Computed values

Calculations on an O atom (bonded to 3 In; 2.44 Å from the defect) at interstitial H (charge -1; as a hydroxyl; nearest metals In at 2.6 Å, In at 2.6 Å, In at 2.8 Å, In at 2.9 Å and In at 3.3 Å) in amorphous In-Ga oxide (In:Ga = 2:1) with HSE06 on r2SCAN geometries (remark: such values missed their lab check; a learned potential made the glass; metals trap two of the electrons, and in HSE06 such forms are almost never as stable as charge +1) yield a ¹⁷O C_Q of 4.27 MHz.